spinel Zr$_2$CuS$_4$, (100)-oriented surface, outermost layer a half-occupied layer of Cu, subsurface Zr$_2$S$_4$ | r2SCAN | work function: 4.19 eV